{"compound": "InNi3S2Sn", "space_group": "R-3m, No. 166", "system": "neutral vacant In site, 28-atom host supercell, chemical potentials taken from the elemental phases", "method": "HSE06", "remark": "doubtful: it includes the strain energy of another functional's geometry", "defect formation energy [eV]": 1.63}
{"compound": "Al2CuNi3", "space_group": "P4/mmm, No. 123", "system": "neutral vacant Ni site (next to 4 Al, 4 Cu and 6 Ni), 24-atom host supercell, chemical potentials taken from the elemental phases", "method": "r2SCAN", "defect formation energy [eV]": 1.09}
{"compound": "AgAuZr2", "space_group": "P4/mmm, No. 123", "system": "neutral vacant Zr site, 32-atom host supercell, chemical potentials taken from the elemental phases", "method": "r2SCAN", "defect formation energy [eV]": 1.69}
{"compound": "ordered Sb2Se0.5Te2.5", "space_group": "Imm2, No. 44", "system": "neutral Te-on-Sb antisite (site 4 of 4), 30-atom host supercell, chemical potentials taken from the elemental phases", "method": "r2SCAN", "remark": "doubtful: the cells may differ in a second way, such as a distortion that only some of them made, so their differences needn't come from the stated change", "defect formation energy [eV]": -0.51}
{"compound": "Sc2NiAg", "space_group": "P4/mmm", "system": "neutral Ag-on-Sc antisite, 32-atom cell, from the pure elements", "method": "r2SCAN+rVV10", "defect formation energy [eV]": 0.62}
{"compound": "K2CaSnO4", "space_group": "P2/m", "system": "neutral K vacancy (site 2 of 2), 32-atom cell, from the pure elements", "method": "HSE06", "remark": "doubtful: it includes the strain energy of another functional's geometry", "defect formation energy [eV]": 4.02}
{"compound": "AgAl8CuRh2", "space_group": "P-1, No. 2", "system": "neutral O in an interstitial position, 24-atom host supercell, chemical potentials taken from the elemental phases", "method": "r2SCAN", "defect formation energy [eV]": -3.03}
{"compound": "Hf4PdCu", "space_group": "Cmmm", "system": "neutral Pd-on-Cu antisite, 36-atom cell, from the pure elements", "method": "optPBE-vdW", "remark": "doubtful: it includes the strain energy of another functional's geometry", "defect formation energy [eV]": -0.99}
{"compound": "Ca3Cu8Ga3", "space_group": "P-1, No. 2", "system": "neutral vacant Ca site (4-fold site), 28-atom host supercell, chemical potentials taken from the elemental phases", "method": "r2SCAN", "remark": "doubtful: it includes the strain energy of another functional's geometry", "defect formation energy [eV]": 2.67}
{"compound": "HfS2Se2Ti", "space_group": "P2/m, No. 10", "system": "neutral Se-on-S antisite, 24-atom host supercell, chemical potentials taken from the elemental phases", "method": "r2SCAN+D3(BJ)", "defect formation energy [eV]": 0.41}
{"compound": "Nb3AlC2N2", "space_group": "P3m1", "system": "neutral Nb vacancy (next to 4 C), 32-atom cell, from the pure elements", "method": "r2SCAN", "defect formation energy [eV]": 3.42}
{"compound": "GaInN3Sc", "space_group": "Cm, No. 8", "system": "neutral native Ga interstitial, 36-atom host supercell, chemical potentials taken from the elemental phases", "method": "MS0", "remark": "doubtful: it includes the strain energy of another functional's geometry", "defect formation energy [eV]": 4.57}
{"compound": "Ba3LiNb2O9", "space_group": "P-3m1, No. 164", "system": "neutral vacant O site (next to 2 Nb), 45-atom host supercell, chemical potentials taken from the elemental phases", "method": "PBEsol", "defect formation energy [eV]": -0.20}
{"compound": "Ge2La5Sn", "space_group": "Fmmm, No. 69", "system": "neutral vacant La site (14-fold site), 32-atom host supercell, chemical potentials taken from the elemental phases", "method": "r2SCAN+SOC", "defect formation energy [eV]": 1.26}
{"compound": "Ga2In6Se5Te3", "space_group": "P3m1, No. 156", "system": "neutral vacant In site (site 3 of 6), 48-atom host supercell, chemical potentials taken from the elemental phases", "method": "PBEsol+D3", "remark": "doubtful: it includes the strain energy of another functional's geometry", "defect formation energy [eV]": 3.34}
{"compound": "Ga2Al3P5", "space_group": "I-4m2", "system": "neutral O interstitial, 50-atom cell, from the pure elements", "method": "PBEsol", "defect formation energy [eV]": -1.95}
{"compound": "ordered Ge0.6875Si0.3125", "space_group": "P3m1, No. 156", "system": "neutral vacant Ge site (site 2 of 11), 48-atom supercell, Si-rich conditions", "method": "optB86b-vdW", "remark": "doubtful: it includes the strain energy of another functional's geometry", "defect formation energy [eV]": 1.64}
{"compound": "MgAu14Al", "space_group": "P4/mmm", "system": "neutral Au vacancy (site 5 of 5), 32-atom cell, from the pure elements", "method": "r2SCAN", "defect formation energy [eV]": 0.47}
{"compound": "AgCu2Pd3", "space_group": "P4/mmm, No. 123", "system": "neutral Ag-on-Cu antisite, 24-atom host supercell, chemical potentials taken from the elemental phases", "method": "PET-OMat-S (machine-learned potential)", "defect formation energy [eV]": 0.48}
{"compound": "ordered ZrI0.5Br2.5", "space_group": "Amm2, No. 38", "system": "neutral I-on-Br antisite (site 2 of 3), 32-atom host supercell, chemical potentials taken from the elemental phases", "method": "rVV10", "defect formation energy [eV]": 0.52}
{"compound": "LaPdSn", "space_group": "P31m, No. 157", "system": "neutral vacant Pd site (next to 3 La and 6 Sn), 27-atom host supercell, chemical potentials taken from the elemental phases", "method": "PET-MAD-S 1.6 (machine-learned potential)", "defect formation energy [eV]": 1.74}
{"compound": "ScMnPt2", "space_group": "P4/mmm", "system": "neutral Sc vacancy, 32-atom cell, from the pure elements", "method": "PET-OMat-S (machine-learned potential)", "defect formation energy [eV]": 3.04}
{"compound": "ZrPtSe2Te2", "space_group": "P-3m1", "system": "neutral Se vacancy, 24-atom cell, from the pure elements", "method": "rev-vdW-DF2", "defect formation energy [eV]": 3.59}
{"compound": "AuHf2Ta", "space_group": "P4/mmm, No. 123", "system": "neutral vacant Ta site, 32-atom host supercell, chemical potentials taken from the elemental phases", "method": "r2SCAN", "defect formation energy [eV]": 2.09}
{"compound": "GaAl2N2P", "space_group": "P1", "system": "neutral P vacancy (next to 3 Al and 1 Ga), 24-atom cell, from the pure elements", "method": "HSE06", "remark": "doubtful: it includes the strain energy of another functional's geometry", "defect formation energy [eV]": 2.39}
{"compound": "AlC3Zr4", "space_group": "P6_3/mmc, No. 194", "system": "neutral C-on-Al antisite, 48-atom host supercell, chemical potentials taken from the elemental phases", "method": "PBEsol", "defect formation energy [eV]": 2.70}
{"compound": "Au7Mn", "space_group": "I4/mmm, No. 139", "system": "neutral native Mn interstitial, 32-atom supercell, Au-rich conditions", "method": "optPBE-vdW", "remark": "doubtful: it includes the strain energy of another functional's geometry", "defect formation energy [eV]": 2.94}
{"compound": "AlIn2Sb3", "space_group": "Pmmn, No. 59", "system": "neutral native Al interstitial, 24-atom host supercell, chemical potentials taken from the elemental phases", "method": "HSE06", "remark": "doubtful: it includes the strain energy of another functional's geometry", "defect formation energy [eV]": 1.17}
{"compound": "In3GaS4Te2", "space_group": "Cm", "system": "neutral Te-on-S antisite (site 2 of 4), 30-atom cell, from the pure elements", "method": "PET-MAD-S 1.6 (machine-learned potential)", "defect formation energy [eV]": 0.59}
{"compound": "Fe3PtNi8", "space_group": "P2/m", "system": "neutral Fe-on-Ni antisite (site 4 of 5), 24-atom cell, from the pure elements", "method": "r2SCAN", "remark": "doubtful: it includes the strain energy of another functional's geometry", "defect formation energy [eV]": 0.21}
{"compound": "CdFe2O4 (cadmium ferrite)", "space_group": "I4_1/amd, No. 141", "system": "neutral vacant O site, 28-atom host supercell, chemical potentials taken from the elemental phases", "method": "r2SCAN", "defect formation energy [eV]": 3.67}
{"compound": "BiCuSe3Sr", "space_group": "P-1, No. 2", "system": "neutral Xe in an interstitial position, 36-atom host supercell, chemical potentials taken from the elemental phases", "method": "HSE06", "remark": "doubtful: it includes the strain energy of another functional's geometry", "defect formation energy [eV]": 2.22}